First-principles data

1. marcasite-type CrSb2, constrained to the NiSb2 lattice: DFT-PBEsol average DOS within approximately ±0.2 eV of the Fermi level 0.617 states/eV per atom, spin polarization near the Fermi level 20.20 %, maximum local spin moment 2.528 μB; vs expt.: unstrained CrSb2 (marcasite/loellingite type, Pnnm): ordered moment 1.94 μB (for Cr, 4 K, neutron diffraction)
2. orthorhombic Bi3N5 [Imm2, #44]: DFT (LDA) V/N 14.5 Å^3/atom